First-principles data

* oxygen interstitial (O_i) in amorphous In-Ga oxide with In:Ga = 1:5, at a site where it rests at charge 0 as a peroxide ion, with O bonded to Ga at 1.97 Å, Ga at 2.01 Å, and O bonded to Ga at 1.95 Å, In at 2.23 Å, Fermi level at the conduction band minimum, against ½O2: DFT (r2SCAN) (remark: a learned potential made the glass; not checked against measurements, and a related check on crystals missed; one site in one model) energy of formation for charge state -2 -1.22 eV
* Si(100)-(2×1), with one Cl on each dimer atom, etch step Cl2(g) → Cl (on the site's neighbour Si and the site's own Sn) + Cl (on the site's own Sn), with the surface's Si-Sn (the named bond) parted (the first reaction of Cl2 near the Sn-Si back bond of (*Si)2SnCl2; once the site has reacted with 1 Cl2; Sn in place of the reacting Si atom), 1.18 nm² cell: HSE06-D3(BJ)//r2SCAN+rVV10 (remark: includes the strain of a crowded layer; its k-points omit Γ, so the gap may be too wide) computed electronic band gap of the thin slab prior to the step, with surface states included 1.77 eV, vacuum-aligned HOMO level of the starting slab -6.50 eV, pre-reaction lowest unoccupied energy level of the slab with respect to vacuum -4.73 eV, computed thin-slab band gap including surface states at the transition state 1.30 eV, computed electronic band gap of the product-adsorbed thin slab, with surface states included 2.07 eV
* cubic carbon (C) (Fd-3m), (310) slab, 18.0 Å slab, relaxed in the 1×1 cell, a cut that shares one atomic plane's atoms between the two sides, for the C atom 0.75 Å below the outermost atom: DFT (r2SCAN) z − z_bulk (z along the outward surface normal) 0.03 Å, lateral displacement relative to the bulk-terminated position 0.02 Å, Bader charge 0.02 e, d_min(C-C) 1.517 Å
* aqueous [Ge(C2O4)2(OH)(H2O)]⁻ ion, octahedral, singlet, ligand bound by 4 carboxyl O; ligand, in any protonation state: oxalate: B3LYP-D4/C-PCM with no outer waters bond distance from germanium to the nearest carboxyl oxygen of the ligand 1.904 Å, length of the longest germanium–carboxyl oxygen bond 1.932 Å, Ge–OH bond length 1.799 Å, r(Ge–O_water) 2.029 Å
* alpha-quartz silica, Al_Si-K_i complex, charge +1, spin 1/2, about C1 symmetry, nucleus: O with 1 Si at 1.63 Å, 1 Al at 1.75 Å and 1 K at 2.87 Å, 2.37 Å from the atom with the most spin: r2SCAN on HSE06 geometries (remark: HSE06, which gave the structure, may spread the hole too far) electric quadrupole interaction constant eQV_zz/h of O-17 5.35 MHz, atomic spin population (Voronoi partitioning) 0.340 electrons
* H2O on C2H5-precovered Ru(0001) (5.9 C2H5/nm²), 1.02 nm² cell: rev-vdW-DF2 (remark: this method missed its lab check on clean surfaces) adsorption energy (negative values indicate binding) -0.20 eV
* the reaction Hf(NH3)CpCl2* → HfCpCl2* + NH3* on Hf/N-terminated HfN(100): harmonic transition-state theory on RPBE//rev-vdW-DF2 base-10 logarithm of the forward reaction rate constant in s⁻¹ at 200 °C 12.4, base-10 logarithm of the forward reaction rate constant in s⁻¹ at 300 °C 12.5, base-10 logarithm of the forward reaction rate constant in s⁻¹ at 400 °C 12.7, log10 of the reverse rate coefficient in s⁻¹ per surface site at 300 °C, for unit coverages of the reacting species 3.1
* AlH3F adsorbed on RuAl(110) exposing both Al and Ru atoms: rev-vdW-DF2 closest Al(ads)–Ru(surf) contact 2.57 Å, shortest bond from adsorbate Al to surface Al 2.74 Å, closest F(ads)–Al(surf) contact 1.94 Å, closest H(ads)–Ru(surf) contact 1.67 Å, d(Al–F) in the adsorbate 1.84 Å, longest Al–H bond in the adsorbed species 1.95 Å
* reaction of HF with SiH2(OH)2 in water to give SiHF(OH)2 and H2, undissociated molecules at 1 mol/L in pure water, no explicit solvent: ωB97M-V/C-PCM//B3LYP-D4 (remark: checked against only a few measurements) ΔrG(25 °C) -132.3 kJ mol⁻¹
* SrTiO3 (amorphous), reaction Ti-O + H2 → Ti-H + H-O of one molecule with one Ti-O bond, at one 1.74 Å bond picked as typical, with the attacked Ti bonded to 5 O, and the leaving O to 1 Ti and 3 Sr at angles of 111°, 127° and 142° to the bond, at the transition state: r2SCAN+rVV10 (remark: a learned potential made the glass; other bonds change too; reducing the cations instead may be far more favourable; the attacked bond doesn't fully break) net charge on the attacked Ti by Bader partitioning 2.29 e, AIM charge on the departing oxygen atom -1.21 e, AIM charge on the attacking hydrogen atom from the reactant molecule -0.46 e, AIM charge on the hydrogen atom being transferred 0.36 e
* pristine monoclinic ZrO2(001), etch step CF4(g) → CF3 (on 1 O and 1 Zr) + F (on 2 Zr) (CF4 breaking its C-F bond), 1.07 nm² cell: HSE06-D3(BJ)//r2SCAN+rVV10 (remark: not checked against measurements; the surface is metastable, as it has a lower form) activation energy from the adsorbed state 1.90 eV, ΔE‡ measured from the separated reactants 1.65 eV, Ea (reverse) 4.67 eV, overall Ea (max. rise from any state to a later state) 1.90 eV
* third transition state in the aqueous cleavage of the Ge-N bond of GeF3-NH2 (a cluster model of the oxidised surface of a nitride of Ge) by OH⁻, 3 further explicit waters, etchant at 1 mol/L, associative path; at this point: 2 H transfers: ωB97M-V/SMD//B3LYP-D4 Ge(central)–N(leaving) Wiberg index 0.63, q_IAO(central Ge) 1.77 e, intrinsic atomic orbital (IAO) charge of the departing nitrogen -0.85 e
* atomic H adsorbed on Ni/Si-terminated NiSi(111) precovered with 1.9 Me-amd per nm², 1.54 nm² cell, Me-amd: N,N'-dimethylacetamidinate: optB88-vdW//rev-vdW-DF2 (remark: the same calculation in rev-vdW-DF2 missed its lab check on clean surfaces; the search may have missed a lower arrangement of the layer; the clean surface's cell may differ in width) shift in adsorption energy vs. the clean surface (positive if weaker) 0.06 eV
* the aqueous cleavage of the Ti-N bond of Ti(OOH)(OH)2-NHTi(OH)3 (a cluster model of titanium nitride in peroxide) by water, 3 further explicit waters, in pure water, hydrolysis: ωB97M-V/SMD//B3LYP-D4 (remark: this method missed its lab check; the metal has fewer neighbors than in many solids, so may react far more easily than its film; the metal may hold too few waters; ωB97M-V's barriers on metals are below measured ones; forms with a further bridge, which can be much lower, were left out) effective activation Gibbs energy at 25 °C (maximum rise above the lowest preceding minimum, reactants included) 26.4 kJ mol⁻¹, log10 k (Eyring, per bond, k in s⁻¹, 25 °C, pure water) 8.2
* h-boron nitride (P63/mmc), Mg_B-H_i complex, at the measured lattice, charge +1, spin 1/2, about C1 symmetry, nucleus: H with 1 N at 1.02 Å and 1 Mg at 2.12 Å, part of the defect, 2.28 Å from the atom with the most spin: hybrid DFT (HSE06) isotropic component of the ¹H hyperfine tensor 2.31 MHz, T(¹H) (A∥ = A_iso + 2T) 4.46 MHz, atomic spin population (Voronoi partitioning) 0.009 electrons, p contribution to the site's PAW-sphere spin magnetisation -0.001 electrons
* ZrSSe (Se-Zr-S from the bottom) on SnS2 bilayer in AbC AbC stacking, sites lettered from the bottom, anions in capitals, strained to a common lattice: r2SCAN+rVV10 (remark: not checked against measurements) computed band gap Eg 0.9 eV